Relaxed structures from a DFT study of interstitial Zn at the Sb core of the 30° Shockley partial in AlSb (F-43m)

They can include metastable forms and reference structures, such as a clean host or a free molecule. Learned potentials proposed many of the starting structures, and made any amorphous part.

The defect in the dipole's cell (Al288Sb288Zn), relaxed in r2SCAN:
577
Lattice="23.3494 -21.4254 1.0394 22.1577 21.4254 -0.9375 0 0 17.4789" pbc="T T T"
Sb 13.612 10.248 -0.402
Al 16.155 11.131 -0.265
Al 31.298 11.157 -0.328
Sb 18.729 6.683 -0.213
Sb 26.314 6.674 -0.18
Al 21.26 7.564 -0.177
Al 28.828 7.562 -0.238
Sb 21.233 10.24 -0.192
Sb 28.794 10.237 -0.241
Al 23.759 11.127 -0.186
Sb 16.183 13.812 -0.236
Al 18.723 14.698 -0.158
Al 26.285 14.697 -0.178
Al 18.799 4.009 -0.14
Al 26.389 4.001 -0.121
Sb 23.764 13.804 -0.146
Sb 18.79 17.373 -0.065
Sb 26.323 17.376 -0.095
Al 24.01 0.437 0.034
Al 21.328 18.281 -0.038
Sb 13.98 -0.459 0.134
Al 16.491 0.458 0.077
Al 14.111 -3.144 0.292
Al 29.272 -3.117 0.251
Sb 31.913 -7.561 0.418
Sb 34.465 -3.91 0.414
Al 11.65 -6.759 0.528
Al 34.445 -6.614 0.521
Sb 11.628 -4.086 0.531
Sb 9.128 -7.607 0.647
Al 6.68 -3.147 0.775
Zn 10.686 -0.74 0.82
Al 37.025 -3.066 0.909
Sb 6.833 -0.457 0.92
Al 4.343 0.47 1.032
Sb 44.887 -0.464 1.164
Al 42.391 0.448 1.231
Sb 4.615 3.138 1.314
Sb 37.191 -0.406 1.366
Al 7.171 4.024 1.381
Sb 7.238 6.701 1.485
Al 37.578 4.078 1.615
Sb 37.62 6.739 1.653
Al 9.791 7.549 1.693
Sb 12.415 3.071 1.831
Sb 35.071 3.259 1.807
Al 32.586 7.622 1.803
Sb 32.568 10.284 1.829
Al 12.344 11.173 1.758
Sb 14.905 6.674 1.869
Sb 30.095 6.681 1.937
Sb 17.428 10.243 1.933
Al 14.96 3.994 1.956
Al 30.16 4.004 2.002
Sb 22.529 6.674 2.015
Al 17.444 7.564 1.958
Al 25.05 7.559 2.005
Sb 25.016 10.233 1.995
Al 19.963 11.129 1.99
Al 27.534 11.119 1.953
Sb 19.98 13.806 2.029
Sb 27.524 13.792 1.994
Al 22.508 14.7 2.047
Sb 32.74 -0.454 2.116
Sb 20.08 3.115 2.064
Sb 27.655 3.108 2.067
Al 22.603 4.001 2.078
Sb 22.564 17.377 2.139
Al 25.088 18.287 2.114
Sb 25.307 -0.458 2.215
Al 20.248 0.447 2.226
Al 27.817 0.436 2.178
Sb 17.744 -0.454 2.27
Sb 20.398 -18.298 2.394
Al 22.918 -17.391 2.356
Sb 22.991 -14.715 2.439
Al 25.517 -13.821 2.449
Al 22.993 -6.688 2.446
Sb 22.932 -4.015 2.371
Al 17.876 -3.127 2.395
Al 25.453 -3.128 2.377
Al 12.771 0.467 2.384
Al 17.972 -13.806 2.503
Sb 17.979 -11.136 2.53
Sb 25.546 -11.144 2.479
Al 28.079 -10.259 2.526
Al 20.495 -10.249 2.481
Sb 20.473 -7.576 2.462
Sb 28.073 -7.582 2.497
Al 15.423 -6.704 2.54
Sb 15.37 -4.029 2.478
Sb 30.566 -4.012 2.477
Al 33.091 -3.077 2.529
Al 30.606 -6.688 2.578
Al 35.053 0.72 2.616
Sb 33.167 -11.18 2.684
Al 12.934 -10.282 2.659
Sb 12.92 -7.616 2.69
Sb 35.716 -7.556 2.738
Al 10.392 -3.251 2.8
Al 7.877 -6.747 2.858
Sb 7.88 -4.081 2.937
Al 38.265 -6.701 2.978
Sb 38.323 -4.022 3.068
Al 8.056 0.491 3.138
Al 40.886 -3.145 3.168
Sb 3.099 -0.453 3.211
Al 0.598 0.456 3.281
Sb 10.463 -0.615 3.367
Sb 41.146 -0.475 3.396
Al 38.649 0.397 3.502
Sb 8.458 3.121 3.573
Sb 38.801 3.098 3.748
Al 11.05 3.915 3.946
Sb 11.066 6.619 3.914
Al 36.366 7.612 3.855
Al 33.868 4.18 4.003
Sb 33.828 6.82 3.994
Al 13.604 7.552 4.028
Sb 13.61 10.247 3.969
Al 31.308 11.131 4.039
Al 28.833 7.564 4.127
Sb 28.796 10.235 4.127
Al 16.15 11.135 4.107
Sb 16.173 13.819 4.138
Sb 16.269 3.106 4.176
Sb 31.426 3.107 4.173
Al 18.799 4.006 4.231
Al 26.389 3.997 4.246
Sb 18.728 6.679 4.157
Sb 26.319 6.671 4.187
Al 21.258 7.563 4.193
Sb 21.231 10.237 4.177
Al 23.756 11.126 4.184
Sb 23.762 13.802 4.222
Al 18.714 14.699 4.217
Al 26.282 14.696 4.194
Al 31.522 0.411 4.326
Sb 23.877 3.108 4.271
Sb 18.771 17.376 4.316
Sb 26.322 17.374 4.278
Al 21.307 18.283 4.336
Sb 21.54 -0.453 4.407
Sb 29.023 -0.461 4.407
Al 24.044 0.438 4.39
Sb 24.163 -18.29 4.535
Al 26.698 -17.385 4.546
Al 21.663 -3.124 4.545
Al 16.514 0.448 4.462
Al 19.143 -17.401 4.595
Sb 26.779 -14.709 4.635
Al 21.73 -13.823 4.631
Sb 24.261 -7.58 4.639
Al 19.211 -6.693 4.648
Sb 19.153 -4.02 4.576
Sb 26.733 -4.023 4.585
Al 29.258 -3.123 4.627
Sb 14.024 -0.482 4.575
Sb 19.213 -14.721 4.671
Al 29.318 -13.822 4.704
Sb 21.751 -11.146 4.663
Sb 29.358 -11.14 4.725
Al 16.72 -10.256 4.725
Al 24.275 -10.255 4.661
Sb 16.699 -7.586 4.71
Al 26.789 -6.697 4.667
Al 14.125 -3.163 4.679
Sb 14.212 -11.156 4.816
Al 31.899 -10.252 4.844
Sb 31.916 -7.558 4.787
Sb 34.482 -3.908 4.778
Al 11.664 -6.785 4.91
Al 34.45 -6.613 4.887
Sb 11.656 -4.125 4.947
Sb 9.138 -7.629 5.019
Al 6.678 -3.143 5.156
Al 35.111 0.719 5.231
Al 37.064 -3.099 5.257
Sb 6.833 -0.455 5.314
Al 4.345 0.471 5.416
Sb 44.826 -0.459 5.549
Al 42.324 0.448 5.631
Sb 37.423 -0.473 5.713
Sb 4.613 3.139 5.688
Al 7.17 4.022 5.758
Sb 7.237 6.699 5.858
Al 37.604 4.079 5.951
Sb 37.629 6.739 6.017
Sb 35.114 3.235 6.131
Al 9.788 7.552 6.062
Al 12.342 11.175 6.127
Sb 12.396 3.033 6.198
Sb 14.897 6.657 6.237
Al 32.58 7.624 6.208
Sb 32.568 10.28 6.217
Al 14.943 3.971 6.322
Al 30.15 4.006 6.34
Sb 30.088 6.681 6.307
Al 17.437 7.555 6.326
Sb 17.425 10.235 6.3
Al 27.531 11.109 6.323
Sb 20.092 3.116 6.431
Sb 27.646 3.107 6.437
Al 22.611 4.002 6.447
Sb 22.532 6.674 6.382
Al 25.053 7.557 6.371
Sb 25.013 10.229 6.364
Al 19.96 11.122 6.359
Sb 19.977 13.798 6.395
Sb 27.517 13.78 6.363
Al 22.504 14.695 6.415
Sb 32.958 -0.393 6.471
Sb 22.554 17.371 6.502
Al 25.074 18.284 6.478
Sb 17.817 -0.462 6.619
Sb 25.278 -0.463 6.604
Al 27.776 0.435 6.578
Al 20.302 0.45 6.586
Al 22.904 -17.389 6.73
Sb 22.929 -4.018 6.745
Sb 20.381 -18.297 6.769
Sb 22.984 -14.712 6.81
Al 25.511 -13.815 6.82
Sb 25.546 -11.138 6.85
Sb 20.473 -7.577 6.836
Al 22.991 -6.69 6.818
Sb 15.406 -4.052 6.844
Sb 30.589 -3.988 6.842
Al 17.902 -3.135 6.762
Al 25.449 -3.131 6.75
Al 12.676 0.406 6.752
Al 17.978 -13.805 6.869
Sb 17.98 -11.135 6.901
Al 28.08 -10.251 6.9
Al 20.496 -10.25 6.853
Sb 28.081 -7.571 6.868
Al 15.442 -6.725 6.908
Al 30.617 -6.671 6.946
Al 33.122 -3.042 6.887
Al 12.949 -10.33 7.024
Sb 12.955 -7.681 7.038
Sb 33.165 -11.178 7.054
Sb 35.71 -7.554 7.11
Al 7.87 -6.768 7.221
Al 10.386 -3.303 7.182
Sb 7.866 -4.106 7.309
Al 38.257 -6.697 7.359
Sb 38.302 -4.016 7.465
Al 40.861 -3.133 7.549
Sb 3.066 -0.456 7.563
Al 0.583 0.463 7.632
Al 7.992 0.482 7.562
Sb 10.37 -0.676 7.766
Sb 41.049 -0.456 7.811
Al 38.545 0.476 7.959
Sb 8.458 3.112 7.95
Sb 38.78 3.151 8.135
Al 36.37 7.591 8.23
Al 11.055 3.919 8.307
Al 33.866 4.053 8.347
Sb 11.065 6.621 8.28
Sb 13.61 10.247 8.335
Sb 33.853 6.723 8.354
Al 13.604 7.553 8.393
Al 31.296 11.137 8.41
Sb 16.281 3.111 8.535
Sb 31.39 3.132 8.533
Sb 18.732 6.683 8.524
Al 28.828 7.554 8.501
Sb 21.23 10.238 8.547
Sb 28.792 10.226 8.497
Al 16.153 11.129 8.474
Sb 16.179 13.81 8.503
Al 31.605 0.469 8.615
Sb 23.878 3.108 8.645
Al 18.806 4.011 8.594
Al 26.391 3.999 8.619
Sb 26.313 6.67 8.559
Al 21.262 7.564 8.561
Al 23.755 11.123 8.553
Sb 23.755 13.799 8.592
Al 18.717 14.696 8.582
Al 26.273 14.689 8.559
Sb 26.298 17.365 8.642
Sb 29.097 -0.451 8.745
Sb 18.779 17.371 8.675
Al 21.313 18.28 8.703
Sb 14.124 -0.495 8.836
Sb 21.527 -0.454 8.8
Al 24.027 0.437 8.779
Al 16.58 0.455 8.78
Sb 24.16 -18.287 8.902
Al 26.694 -17.379 8.915
Al 21.663 -3.126 8.922
Al 19.14 -17.392 8.974
Sb 19.209 -14.714 9.045
Sb 26.776 -14.704 9.003
Al 21.727 -13.819 9.005
Sb 21.752 -11.142 9.035
Al 24.276 -10.251 9.032
Sb 24.264 -7.576 9.011
Al 19.21 -6.696 9.024
Al 26.793 -6.689 9.037
Sb 19.154 -4.023 8.957
Sb 26.741 -4.014 8.954
Al 14.149 -3.176 9.028
Al 29.27 -3.118 8.991
Al 29.318 -13.826 9.077
Sb 29.357 -11.143 9.097
Al 16.716 -10.267 9.1
Sb 16.699 -7.595 9.091
Sb 14.208 -11.172 9.203
Al 31.897 -10.252 9.214
Sb 31.911 -7.558 9.158
Al 11.69 -6.88 9.242
Sb 11.719 -4.249 9.241
Sb 34.464 -3.908 9.153
Al 34.444 -6.612 9.26
Sb 9.137 -7.632 9.383
Al 6.645 -3.151 9.511
Al 37.025 -3.065 9.648
Sb 6.691 -0.459 9.676
Al 4.239 0.489 9.786
Sb 44.855 -0.464 9.908
Al 42.368 0.45 9.972
Sb 37.194 -0.405 10.106
Sb 4.604 3.145 10.058
Al 7.176 4.008 10.133
Sb 7.236 6.689 10.232
Al 37.578 4.077 10.361
Sb 37.62 6.739 10.407
Al 9.788 7.549 10.43
Sb 12.444 3.074 10.546
Sb 35.07 3.259 10.55
Al 32.586 7.615 10.543
Al 12.343 11.173 10.495
Sb 14.913 6.682 10.601
Sb 32.569 10.275 10.57
Sb 10.435 -0.677 10.72
Al 14.974 4.005 10.682
Al 30.16 4.001 10.743
Sb 30.094 6.677 10.678
Al 17.45 7.57 10.695
Al 25.051 7.558 10.744
Sb 17.43 10.246 10.672
Sb 25.015 10.231 10.733
Al 19.964 11.129 10.73
Al 27.533 11.115 10.69
Sb 27.523 13.786 10.725
Sb 20.085 3.117 10.801
Sb 27.654 3.107 10.809
Al 22.605 4.002 10.816
Sb 22.53 6.674 10.753
Sb 19.976 13.806 10.769
Al 22.503 14.697 10.787
Sb 32.742 -0.453 10.858
Al 12.825 0.444 10.944
Al 27.816 0.435 10.924
Sb 22.55 17.372 10.877
Al 25.071 18.281 10.85
Sb 17.771 -0.455 11.005
Sb 25.306 -0.458 10.967
Al 20.267 0.449 10.971
Sb 20.389 -18.296 11.135
Al 22.907 -17.386 11.099
Sb 22.934 -4.015 11.119
Al 17.893 -3.128 11.134
Al 25.455 -3.128 11.121
Sb 22.985 -14.711 11.18
Al 17.972 -13.807 11.248
Al 25.511 -13.816 11.192
Sb 25.543 -11.141 11.221
Al 20.494 -10.249 11.226
Sb 20.474 -7.576 11.211
Sb 28.072 -7.579 11.238
Al 22.994 -6.688 11.19
Sb 15.396 -4.044 11.219
Sb 30.565 -4.01 11.218
Sb 17.978 -11.136 11.278
Al 28.076 -10.256 11.269
Al 15.433 -6.718 11.28
Al 30.605 -6.687 11.319
Al 10.403 -3.292 11.345
Al 33.091 -3.076 11.27
Sb 33.165 -11.179 11.423
Al 12.944 -10.315 11.408
Sb 12.942 -7.661 11.433
Al 35.055 0.719 11.357
Sb 35.715 -7.556 11.477
Al 7.876 -6.754 11.581
Sb 7.886 -4.09 11.646
Al 38.264 -6.701 11.718
Al 8.155 0.447 11.745
Sb 38.321 -4.022 11.809
Al 40.883 -3.145 11.911
Sb 3.034 -0.46 11.956
Al 0.552 0.462 12.029
Sb 41.143 -0.476 12.146
Al 38.648 0.396 12.249
Sb 8.505 3.076 12.299
Sb 38.799 3.096 12.494
Sb 11.075 6.622 12.644
Al 36.364 7.621 12.61
Al 11.082 3.921 12.66
Al 33.869 4.182 12.745
Sb 33.828 6.822 12.738
Sb 13.613 10.252 12.706
Al 13.612 7.558 12.761
Al 16.153 11.139 12.846
Al 31.308 11.136 12.775
Sb 16.27 3.118 12.906
Sb 31.427 3.108 12.915
Sb 18.73 6.681 12.895
Sb 26.319 6.672 12.927
Al 21.26 7.564 12.931
Al 28.833 7.566 12.867
Sb 21.233 10.238 12.916
Sb 28.796 10.238 12.865
Al 23.758 11.126 12.922
Sb 16.174 13.822 12.878
Al 26.285 14.695 12.925
Sb 23.874 3.109 13.013
Al 18.801 4.008 12.967
Al 26.387 3.997 12.987
Sb 23.764 13.803 12.959
Al 18.715 14.7 12.958
Sb 26.329 17.374 13.002
Al 24.033 0.439 13.14
Al 31.524 0.412 13.068
Al 16.471 0.454 13.15
Sb 18.773 17.376 13.059
Al 21.31 18.282 13.08
Sb 13.974 -0.477 13.199
Sb 21.524 -0.451 13.167
Sb 29.025 -0.46 13.151
Sb 24.155 -18.287 13.274
Al 19.14 -17.4 13.339
Al 26.692 -17.38 13.287
Sb 19.148 -4.014 13.329
Sb 26.734 -4.022 13.328
Al 21.66 -3.122 13.292
Sb 19.212 -14.721 13.415
Sb 26.776 -14.705 13.376
Al 21.729 -13.823 13.376
Al 29.317 -13.824 13.445
Sb 21.751 -11.146 13.407
Al 24.274 -10.254 13.404
Sb 24.261 -7.58 13.383
Al 19.207 -6.688 13.395
Al 26.789 -6.695 13.41
Al 14.117 -3.15 13.386
Al 29.259 -3.122 13.369
Sb 29.358 -11.142 13.465
Al 16.717 -10.251 13.473
Sb 16.694 -7.58 13.465
Sb 31.916 -7.559 13.527
Sb 34.481 -3.909 13.518
Sb 14.208 -11.145 13.585
Al 31.9 -10.254 13.584
Al 11.649 -6.748 13.593
Al 34.45 -6.614 13.627
Sb 11.631 -4.075 13.569
Sb 9.136 -7.623 13.747
Al 6.686 -3.146 13.865
Sb 6.866 -0.456 13.946
Al 37.063 -3.101 13.998
Al 35.112 0.719 13.973
Al 4.368 0.468 14.091
Sb 44.823 -0.461 14.309
Al 42.323 0.447 14.383
Sb 4.627 3.133 14.413
Sb 37.423 -0.476 14.458
Al 7.192 3.998 14.474
Sb 7.246 6.682 14.587
Al 37.603 4.08 14.695
Sb 37.629 6.741 14.765
Al 9.794 7.544 14.797
Sb 12.429 3.088 14.925
Sb 35.114 3.235 14.873
Al 32.581 7.636 14.949
Al 12.344 11.172 14.867
Sb 14.911 6.683 14.975
Sb 30.09 6.688 15.047
Sb 17.432 10.246 15.039
Sb 32.565 10.297 14.958
Al 14.967 4.005 15.057
Al 30.15 4.011 15.08
Sb 22.529 6.672 15.123
Al 17.449 7.569 15.065
Al 25.051 7.557 15.112
Sb 25.014 10.23 15.103
Al 19.967 11.129 15.099
Al 27.532 11.113 15.061
Sb 19.986 13.805 15.135
Sb 27.518 13.785 15.099
Sb 32.961 -0.393 15.212
Sb 20.08 3.116 15.173
Sb 27.647 3.11 15.177
Al 22.603 3.999 15.188
Al 22.514 14.7 15.154
Sb 22.574 17.376 15.241
Al 25.1 18.288 15.212
Sb 25.276 -0.461 15.347
Al 20.237 0.447 15.329
Al 27.775 0.438 15.319
Sb 17.723 -0.448 15.361
Al 12.759 0.467 15.368
Sb 20.382 -18.298 15.51
Al 22.904 -17.39 15.472
Sb 22.927 -4.016 15.489
Al 17.872 -3.12 15.501
Al 25.448 -3.13 15.492
Sb 22.986 -14.714 15.552
Al 17.977 -13.802 15.613
Al 25.512 -13.816 15.562
Sb 17.98 -11.132 15.646
Sb 25.548 -11.139 15.59
Al 20.495 -10.247 15.595
Al 28.081 -10.25 15.638
Sb 20.471 -7.575 15.58
Sb 28.083 -7.571 15.607
Al 15.418 -6.698 15.649
Al 22.99 -6.689 15.56
Sb 15.367 -4.023 15.581
Sb 30.591 -3.989 15.582
Al 33.123 -3.042 15.627
Al 30.619 -6.672 15.686
Sb 33.167 -11.184 15.793
Al 12.928 -10.261 15.771
Sb 12.906 -7.588 15.783
Al 10.377 -3.289 15.801
Sb 10.38 -0.632 15.792
Sb 35.712 -7.556 15.85
Al 7.869 -6.758 15.951
Sb 7.866 -4.096 16.03
Al 38.259 -6.697 16.1
Sb 38.305 -4.017 16.206
Al 8.018 0.496 16.195
Al 40.864 -3.135 16.291
Sb 3.135 -0.454 16.286
Al 0.633 0.456 16.369
Sb 41.051 -0.458 16.56
Al 38.547 0.473 16.703
Sb 8.469 3.11 16.682
Sb 38.784 3.147 16.874
Al 11.062 3.915 17.042
Sb 11.068 6.617 17.022
Al 36.363 7.613 16.965
Al 33.866 4.058 17.086
Sb 33.852 6.73 17.093
Al 13.607 7.553 17.135
Sb 16.267 3.117 17.282
Sb 31.391 3.135 17.272
Al 31.607 0.472 17.353
Sb 23.875 3.109 17.384
Sb 21.501 -0.453 17.529
Sb 29.1 -0.451 17.482
Sb 24.173 -18.291 17.636
Al 26.708 -17.388 17.646
Al 19.143 -17.394 17.714
Sb 26.784 -14.712 17.74
Al 21.73 -13.821 17.745
Sb 24.267 -7.577 17.749
Sb 19.135 -4.015 17.691
Sb 26.743 -4.015 17.692
Al 21.649 -3.124 17.659
Sb 19.212 -14.716 17.784
Al 29.324 -13.83 17.804
Sb 21.755 -11.144 17.774
Sb 29.36 -11.146 17.83
Al 16.709 -10.254 17.837
Al 24.278 -10.252 17.772
Sb 16.683 -7.581 17.826
Al 19.198 -6.689 17.76
Al 26.795 -6.69 17.776
Sb 14.195 -11.143 17.934
Al 31.899 -10.256 17.952
